Simulation summary

crystal  space group  case  observed  functional  remark  average electron effective mass [m_0]
WSe$_{2}$  -  2D form, strained -0.5% along both in-plane axes  -  r2SCAN+rVV10  -  0.33
ordered Sn$_{0.25}$Ge$_{0.75}$O$_{2}$  Immm, no. 71  [010] axis strained by +2.4%, remaining dimensions unchanged  -  DFT (PBEsol)  -  0.19
ordered Zr$_{0.25}$Ti$_{0.75}$O$_{2}$  Immm, no. 71  under biaxial strain of +1% in the (001) plane  -  DFT (PBE)  doubtful  1.00
HfGeTi2O8  Pmm2  -2% biaxial strain in the (001) plane  -  SCAN  -  0.59
alpha-cristobalite SiO$_{2}$  P4$_{1}$2$_{1}$2, no. 92  uniaxial strain ε = +2% along [110]  SiO2 (amorphous): electron mass = 0.5 m_e (film, tunnelling effective mass, thermally grown thin oxide, Fowler-Nordheim tunnelling)  DFT (PBEsol)  -  0.55
Li$_{2}$MgSi$_{2}$O$_{6}$  R-3, no. 148  -  -  revPBE  -  0.46
WSeO$_{6}$  Fm-3m, no. 225  -  -  DFT (PBEsol)  doubtful  0.31
In$_{2}$GaAl$_{3}$P$_{6}$  P-4m2, no. 115  under biaxial strain of -3% in the (110) plane, other dimensions fixed  -  DFT (PBEsol)  doubtful  0.33
Y$_{2}$Sc$_{2}$InN$_{5}$  I4/mmm, no. 139  -  -  DFT (PBE)  -  0.21
CsMnH3  Pm-3m  -  -  DFT (PBEsol)  -  0.32
ZrWO$_{5}$  Pmm2, no. 25  at 10 GPa  -  DFT (PBE)  -  0.64
ordered Mg$_{0.5}$Zn$_{0.5}$Se  Cm, no. 8  -  -  mBJ  -  0.23
ordered Hg$_{0.5}$Zn$_{0.5}$S  Cm, no. 8  -  -  DFT (PBEsol)  -  0.07
ZrTiCo$_{2}$Sb$_{2}$  P-4m2, no. 115  -  -  DFT (PBEsol)  doubtful  1.76
Cs2PdBr4  P4/mmm  -  -  DFT (PBEsol)  doubtful  1.01
KHF2  I4/mcm  -  -  r2SCAN meta-GGA  -  0.57